{"formula": "a-SiO2 slab with 4.1 surface OH per nm²", "case": "reaction O-H* + HfI4 → O-HfI3* + HI at a full inhibitor layer of bis(dimethylamino)dimethylsilane (bound by SiMe2(NMe2)2 + H* → SiC4H12N* + C2H7N; 2.1 per nm²), less one molecule per cell,, 1.45 nm² cell", "xc": "ωB97M-V//r²SCAN+rVV10", "remark": "not checked against measurements; an unconfirmed saddle; one patch of a glass that a learned potential made; the reference layer relaxed to a lower form; the slab has a lower form", "energy of the transition state with respect to the separated reactants [eV]": -0.47, "activation barrier from the adsorbed state [eV]": 0.74, "change in transition-state energy on inhibition, inhibited minus uninhibited, most favourable site on each surface [eV]": 0.35}
{"formula": "amorphous HfO2 with 6.7 OH per nm²", "case": "reaction O-[C3H9Si]* + MoO2Cl2 → O-MoOCl2(O[C3H9Si])* at a full inhibitor layer of (dimethylamino)trimethylsilane (bound by SiMe3(NMe2) + H* → SiC3H9* + C2H7N; 2.5 per nm²), 1.19 nm² cell", "xc": "rev-vdW-DF2//r²SCAN+rVV10", "remark": "not checked against measurements; an unconfirmed saddle; one patch of a glass that a learned potential made", "energy of the transition state with respect to the separated reactants [eV]": 0.52, "activation barrier from the adsorbed state [eV]": 1.35}
{"formula": "a-Al2O3 slab with 7.2 surface OH per nm²", "case": "reaction O-H* + MoO2Cl2 → O-MoO2Cl* + HCl at a full inhibitor layer of methanesulfonic acid (bound by MeSO3H + OH* → CH3SO3* + H2O; 3.6 per nm²), less one molecule per cell,, 1.11 nm² cell", "xc": "optB88-vdW//r²SCAN+rVV10", "remark": "not checked against measurements; one patch of a glass that a learned potential made; the slab has a lower form", "energy of the transition state with respect to the separated reactants [eV]": -0.02, "activation barrier from the adsorbed state [eV]": 1.27, "reaction energy including product desorption, relative to the separated reactants [eV]": -0.18}
{"formula": "amorphous Si3N4 with 4.3 NH2 and 4.3 NH per nm²", "case": "reaction N-H* + MoCl5 → N-MoCl4* + HCl at a full inhibitor layer of trichloro(propyl)silane (bound by Si(nPr)Cl3 + H* → SiC3H7Cl2* + HCl; 2.6 per nm²), less one molecule per cell,, 1.16 nm² cell", "xc": "optB88-vdW//r²SCAN+rVV10", "remark": "not checked against measurements; from a constrained structure, not a true saddle; its edge-sharing tetrahedra may be unusually reactive; one patch of a glass that a learned potential made; the slab has a lower form", "energy of the transition state with respect to the separated reactants [eV]": 0.35, "activation barrier from the adsorbed state [eV]": 1.16, "change in transition-state energy on inhibition, inhibited minus uninhibited, most favourable site on each surface [eV]": 1.37}
{"formula": "pristine Ru(0001)", "case": "reaction [C6H17N2Si]* + HfCp(NMe2)3 → NMe2* + [C6H17N2Si]Hf(C5H5)(NMe2)2* (HfCp(NMe2)3 = (cyclopentadienyl)tris(dimethylamido)hafnium) at a full inhibitor layer of bis(dimethylamino)dimethylsilane (bound by SiMe2(NMe2)2 → SiC6H17N2* + ½ H2; 1.9 per nm²), 1.57 nm² cell", "xc": "optB88-vdW//r²SCAN+rVV10", "remark": "not checked against measurements; a structure isn't fully relaxed; from a constrained structure, not a true saddle", "energy of the transition state with respect to the separated reactants [eV]": 2.51, "activation barrier from the adsorbed state [eV]": 3.46}
{"formula": "pristine W(110)", "case": "reaction [C5H4N]* + Hf(MeCp)2Me(OMe) → Me* + [C5H4N]Hf(MeCp)2(OMe)* (Hf(MeCp)2Me(OMe) = methoxo(methyl)bis(methylcyclopentadienyl)hafnium) at a full inhibitor layer of pyridine (bound by pyridine → C5H4N* + ½ H2; 4.7 per nm²), less one molecule per cell,, 1.48 nm² cell", "xc": "r²SCAN+rVV10", "remark": "not checked against measurements; the top may be a constrained point on the way into the layer", "energy of the transition state with respect to the separated reactants [eV]": -0.08}